DFT results

Q: What does r2SCAN give for Rh3Hf5 (#123)?
A: The mean Bader effective charge QB of Hf is 1.07 e and the mean Bader effective charge QB of Rh is -1.62 e.

Task: estimate the r2SCAN result for MnPt2Ge (#63).
Answer: mean Bader effective charge QB of Pt -0.80 e, mean Bader effective charge QB of Mn 1.05 e and mean Bader effective charge QB of Ge 0.55 e

Task: estimate the r2SCAN result for Ga2AgSc6 (#136).
Answer: mean Bader effective charge QB of Sc 1.05 e, mean Bader effective charge QB of Ag -1.71 e and mean Bader effective charge QB of Ga -2.18 e

Q: What does r2SCAN give for Ta12Sn3Sb (Pmmm)?
A: The mean Bader effective charge QB of Ta is 0.31 e, the mean Bader effective charge QB of Sn is -0.87 e and the mean Bader effective charge QB of Sb is -1.10 e.